Calculated properties

Compound & Space group & System & Method & Result \\
\hline
In4Pb & C2/m & - & LDA & DOS near E$_F$ (about ±0.4 eV) 0.437 states/eV per atom \\
ScCuRhSi$_2$ & F222 & - & LDA & DOS near E$_F$ (about ±0.4 eV) 0.579 states/eV per atom \\
MnGaSn & I4mm & (001) in-plane biaxial strain of +1% & LDA (VWN) & DOS near E$_F$ (about ±0.4 eV) 0.748 states/eV per atom; maximum local spin moment 3.177 Bohr magnetons \\
Sr$_2$Pd$_2$Ag & C2/m & - & vdW-DF-cx & DOS near E$_F$ (about ±0.4 eV) 0.377 states/eV per atom \\
Ti$_2$Pt & C2/m & - & r2SCAN+SOC & DOS near E$_F$ (about ±0.4 eV) 0.645 states/eV per atom \\
Hf$_3$ZrMo$_2$N$_6$ & P$\bar{6}$m2 & - & PBEsol & DOS near E$_F$ (about ±0.4 eV) 0.518 states/eV per atom; Voigt–Reuss–Hill shear modulus 113.1 GPa; aggregate Young's modulus Y (VRH) 301.0 GPa; C$_{11}$ 483.4 GPa; C$_{12}$ 179.4 GPa; C$_{13}$ 209.8 GPa \\
LaRuCo$_2$ & C2/m & - & HSE12 & DOS near E$_F$ (about ±0.4 eV) 0.380 states/eV per atom; DOS spin polarization near E$_F$ -14.14 %; maximum local spin moment 2.030 Bohr magnetons \\
Ti2CuAl3 & P2/m & - & r2SCAN & DOS near E$_F$ (about ±0.4 eV) 0.489 states/eV per atom; ω$_{max}$(Γ) of the simulation cell 395.8 cm⁻¹ \\
Ti$_4$ZrV$_3$C$_4$ & R3m & - & AM05 & DOS near E$_F$ (about ±0.4 eV) 0.808 states/eV per atom \\
La$_5$ScRh$_2$Zn$_4$ & I4mm & - & r2SCAN & DOS near E$_F$ (about ±0.4 eV) 0.812 states/eV per atom; ω$_{max}$(Γ) of the simulation cell 179.2 cm⁻¹ \\
Au$_2$Ca$_2$BiSb & P$\bar{4}$m2 & - & r2SCAN & DOS near E$_F$ (about ±0.4 eV) 0.087 states/eV per atom; ω$_{max}$(Γ) of the simulation cell 199.0 cm⁻¹; E$_{mix}$ (ref. AuCaBi and AuCaSb, both F$\bar{4}$3m) 2.145 meV/atom \\
SrCa$_3$Ag$_6$Ge$_2$ & R3m & - & r2SCAN & DOS near E$_F$ (about ±0.4 eV) 0.419 states/eV per atom \\